Calculations on the aqueous conversion of [Y(HPO4)(H2O)8]⁺ (capped square antiprismatic, singlet, ligand bound by 1 phosphoryl O, protonated at phosphoryl O) to [Y(HPO4)(H2O)7]⁺ (square antiprismatic, singlet, ligand bound by 1 phosphoryl O, protonated at phosphoryl O) (balanced by liquid water; ligand, in any protonation state: phosphate) with PBE0-D3(BJ)/SMD//B3LYP-D4 with no outer waters (remark: not checked against measurements) yield a ΔG°(25 °C) of -13.4 kJ mol⁻¹.
Calculations on an O atom (bonded to 1 In and 3 Zn at 1.96 to 2.20 Å) in a-InGaZnO4 obtained at a quenching rate of 3 K ps⁻¹ (defect-free, quenched sample 7) with DFT (r2SCAN) (remark: such values missed their lab check; a learned potential made the glass) yield a ¹⁷O C_Q of -2.04 MHz and an electric field gradient asymmetry parameter of 0.25.